Simulation summary

With DFT-r2SCAN, we obtain for ullmannite-type IrSbS (calculated at 600 K) a phonon thermal conductivity of 11 W/m-K, an isotope-pure lattice thermal conductivity (LTC) of 11 W/m-K, a polycrystalline lattice thermal conductivity (100 nm grain size) of 5.9 W/m-K, a phononic thermal diffusivity of 4.9 mm²/s, an isochoric heat capacity per unit volume of 2.16 MJ/(m³ K) and a heat-capacity-weighted anharmonic linewidth (% of frequency) of 0.58. With r2SCAN+rVV10, we obtain for AgCuIn2Se4 [I-42m] (at 300 K) a κph ∥ a of 2.0 W/m-K, a phonon thermal conductivity along b of 2.0 W/m-K and a lattice part of the thermal conductivity along c of 1.6 W/m-K. Calculations on Li2SnTeO6 [Pnn2, No. 34] (calculated at 300 K) with DFT-r2SCAN yield a phonon thermal conductivity of 3.0 W/m-K, an isotope-pure lattice thermal conductivity (LTC) of 3.0 W/m-K, a polycrystalline lattice thermal conductivity (100 nm grain size) of 2.3 W/m-K, a phononic thermal diffusivity of 1.1 mm²/s, an isochoric heat capacity per unit volume of 2.78 MJ/(m³ K) and a heat-capacity-weighted anharmonic linewidth (% of frequency) of 5.4. Calculations on AlRuO4 [P21/c, No. 14] (calculated at 300 K) with DFT-r2SCAN yield a κph ∥ a of 24 W/m-K, a phonon thermal conductivity along b of 23 W/m-K and a lattice part of the thermal conductivity along c of 29 W/m-K. Calculations on TlHoTe2 [R-3m] (at 300 K) with r2SCAN+rVV10 yield a phonon thermal conductivity of 1.3 W/m-K, an isotope-pure lattice thermal conductivity (LTC) of 1.3 W/m-K, a polycrystalline lattice thermal conductivity (100 nm grain size) of 1.0 W/m-K, a phononic thermal diffusivity of 1.1 mm²/s, an isochoric heat capacity per unit volume of 1.21 MJ/(m³ K) and a heat-capacity-weighted anharmonic linewidth (% of frequency) of 3.1. Calculations on LaSeF [P63/mmc, No. 194] (calculated at 300 K) with DFT-r2SCAN yield a phonon thermal conductivity of 5.2 W/m-K, an isotope-pure lattice thermal conductivity (LTC) of 5.3 W/m-K, a polycrystalline lattice thermal conductivity (100 nm grain size) of 4.1 W/m-K, a phononic thermal diffusivity of 2.8 mm²/s, an isochoric heat capacity per unit volume of 1.83 MJ/(m³ K) and a heat-capacity-weighted anharmonic linewidth (% of frequency) of 1.3. With r2SCAN+rVV10, we obtain for Cs2GeCl6 [Fm-3m] (at 300 K) a phonon thermal conductivity of 1.0 W/m-K, an isotope-pure lattice thermal conductivity (LTC) of 1.0 W/m-K, a polycrystalline lattice thermal conductivity (100 nm grain size) of 0.84 W/m-K, a phononic thermal diffusivity of 0.75 mm²/s, an isochoric heat capacity per unit volume of 1.35 MJ/(m³ K) and a heat-capacity-weighted anharmonic linewidth (% of frequency) of 4.4. With DFT-r2SCAN, we obtain for ZnScCrS4 [Imma, No. 74] (calculated at 300 K) a phonon thermal conductivity of 11 W/m-K, an isotope-pure lattice thermal conductivity (LTC) of 12 W/m-K, a polycrystalline lattice thermal conductivity (100 nm grain size) of 4.8 W/m-K, a phononic thermal diffusivity of 6.0 mm²/s, an isochoric heat capacity per unit volume of 1.92 MJ/(m³ K) and a heat-capacity-weighted anharmonic linewidth (% of frequency) of 1.2. Calculations on Mg3HgSe4 [P-43m] (at 300 K) with r2SCAN+rVV10 yield a phonon thermal conductivity of 3.0 W/m-K, an isotope-pure lattice thermal conductivity (LTC) of 3.1 W/m-K, a polycrystalline lattice thermal conductivity (100 nm grain size) of 2.2 W/m-K, a phononic thermal diffusivity of 2.1 mm²/s, an isochoric heat capacity per unit volume of 1.44 MJ/(m³ K) and a heat-capacity-weighted anharmonic linewidth (% of frequency) of 1.8. With r2SCAN+U, we obtain for CuNi9O10 [P-1, No. 2] (calculated at 600 K) a κph ∥ a of 6.4 W/m-K, a phonon thermal conductivity along b of 6.1 W/m-K and a lattice part of the thermal conductivity along c of 5.6 W/m-K. Calculations on double perovskite Ca2MnWO6 (calculated at 600 K) with r2SCAN+U yield a κph ∥ a of 2.2 W/m-K, a phonon thermal conductivity along b of 2.1 W/m-K and a lattice part of the thermal conductivity along c of 2.2 W/m-K. Calculations on FeO [C2/c, No. 15] (calculated at 300 K) with r2SCAN+U yield a κph ∥ a of 9.8 W/m-K, a phonon thermal conductivity along b of 10 W/m-K and a lattice part of the thermal conductivity along c of 8.3 W/m-K. Experiment gives FeO (wustite, Fm-3m) a thermal conductivity of 10 W/(m K) (296 K). Calculations on CsAs3O8 [C2/c, No. 15] (calculated at 300 K) with DFT-r2SCAN yield a κph ∥ a of 2.6 W/m-K, a phonon thermal conductivity along b of 2.3 W/m-K and a lattice part of the thermal conductivity along c of 3.5 W/m-K. With DFT-r2SCAN, we obtain for alpha-Zn3(BO3)(PO4) (calculated at 600 K) a phonon thermal conductivity of 1.2 W/m-K, an isotope-pure lattice thermal conductivity (LTC) of 1.2 W/m-K, a polycrystalline lattice thermal conductivity (100 nm grain size) of 1.2 W/m-K, a phononic thermal diffusivity of 0.37 mm²/s, an isochoric heat capacity per unit volume of 3.29 MJ/(m³ K) and a heat-capacity-weighted anharmonic linewidth (% of frequency) of 7.6. With r2SCAN+U, we obtain for BaCo(PO4)2 [R-3, No. 148] (calculated at 600 K) a phonon thermal conductivity of 3.0 W/m-K, an isotope-pure lattice thermal conductivity (LTC) of 3.0 W/m-K, a polycrystalline lattice thermal conductivity (100 nm grain size) of 2.6 W/m-K, a phononic thermal diffusivity of 1.0 mm²/s, an isochoric heat capacity per unit volume of 2.98 MJ/(m³ K) and a heat-capacity-weighted anharmonic linewidth (% of frequency) of 3.5. Calculations on Mg3IrO6 [R-3, No. 148] (calculated at 300 K) with DFT-r2SCAN yield a phonon thermal conductivity of 5.4 W/m-K, an isotope-pure lattice thermal conductivity (LTC) of 5.5 W/m-K, a polycrystalline lattice thermal conductivity (100 nm grain size) of 3.8 W/m-K, a phononic thermal diffusivity of 1.9 mm²/s, an isochoric heat capacity per unit volume of 2.87 MJ/(m³ K) and a heat-capacity-weighted anharmonic linewidth (% of frequency) of 2.5.